crystal & symmetry & system & theory & remark & result \\
\hline
elementary step Al(CH₃)₂Cl* → Al(CH₃)₂* + Cl* on the Al/Ni-terminated NiAl(110) surface precovered by 1.2 iPr-dad nm⁻² & - & 1.64 nm² cell, iPr-dad: 1,4-diisopropyl-1,4-diazabutadiene & rev-vdW-DF2 & the saddle has no imaginary mode on a rigid slab & Al-Cl distance in the transition state (breaking bond) 3.79 Å; net Bader charge on the adsorbate in the transition state -0.34 e; zero-point correction to the forward barrier -0.02 eV \\
amorphous gallium-zinc oxide (2:1 Ga:Zn) & - & Ga atom (bonded to 5 O; 3.35 Å from the defect) at interstitial H (charge -1; as H on metal; nearest metals Ga at 1.6 Å, Zn at 1.8 Å, Ga at 3.0 Å, Ga at 3.1 Å and Ga at 3.2 Å) & HSE06 on r2SCAN geometries & such values missed their lab check; a learned potential made the glass; usually not the lowest form at this charge; includes a lasting rearrangement of the glass & quadrupole coupling C_Q of ⁷¹Ga -9.2 MHz \\
ordinary Si–O bond near the interface between the SiO₂ film and the polar surfaces of 4H-SiC (model no. 3) & - & 0.2 Å into the amorphous SiO2 from interface 1, the Si face, (0001), of 4H-SiC against SiO2, total charge 0, reaction: Si-O + HF → Si-F + H-O & RPBE + transition-state theory with a kT/h prefactor & one path at one site in one model; not checked against measurements & log10 of the zero-point-corrected forward rate per second (at 125 °C) 3.3; log10 of the zero-point-corrected forward rate per second (at 400 °C) 7.4; log10 of the zero-point-corrected reverse rate per second (at 125 °C) -8.0; log10 of the zero-point-corrected reverse rate per second (at 400 °C) 0.8 \\
exit-channel complex of the protolysis Si(NH₂)(OCH₃)₃(g) + NH₃(g) → Si(NH₂)₂(OCH₃)₂(g) + CH₃OH(g) & - & 2S+1 = 1 & PBE0-D3(BJ)//ωB97X-D3(BJ) & not checked against measurements & enthalpy at 298 K relative to the separated reactants 11.5 kJ/mol \\
aqueous conversion of [Fe(C8H4O4)(H2O)4]⁺ (octahedral, sextet, ligand bound by 2 carboxyl O) to [Fe(C8H5O4)(OH)(H2O)4]⁺ (octahedral, sextet, ligand bound by 1 carboxyl O, protonated at carboxyl O) & - & balanced by liquid water; ligand, in any protonation state: phthalate & ωB97M-V/SMD//B3LYP-D4 with no outer waters & not checked against measurements & standard Gibbs energy change at 25 °C 6.9 kJ/mol \\
Ti₅Si₃ & P6₃/mcm, no. 193 & Cl diffusing interstitially, along the slowest direction, in the (001) plane & PBEsol + harmonic transition-state theory on rescaled r2SCAN geometries and vibrations & not checked against measurements; one saddle of the network is mostly a move of host atoms, with an assumed prefactor & log10 of the diffusivity in m²/s (100 °C) -91.8; log10 of the diffusivity in m²/s (400 °C) -53.1; log10 of the diffusivity in m²/s (800 °C) -35.2; activation energy of diffusion (Arrhenius slope at 400 °C) 6.43 eV; log10 of the diffusion prefactor D0 in m²/s (400 °C) -5.0 \\
CH₃C(CH₂)OH on the (001) face of Al/Cu-terminated η2-CuAl in the b < c < a setting & - & - & rev-vdW-DF2 & - & zero-point energy change on adsorption -0.02 eV; net Bader charge on the adsorbate -1.51 e; work function change on adsorption (one adsorbate per 1.23 nm²) -0.30 eV; highest harmonic wavenumber of the adsorbate 3516 cm-1 \\
monoclinic HfO₂(-111), bare & - & reaction Si2H6 → SiH3* + SiH3* (dissociative adsorption), 1.31 nm² surface cell & transition-state theory on rev-vdW-DF2//r2SCAN+rVV10 & r2SCAN+rVV10 missed its lab check on barriers; a barrierless path may exist; a higher saddle may lie on the way & log10 of the rate constant of crossing the barrier in s⁻¹ (from the adsorbed state, 300 °C) 9.6; log10 of the rate constant of crossing the barrier in s⁻¹ (from the adsorbed state, 400 °C) 10.3 \\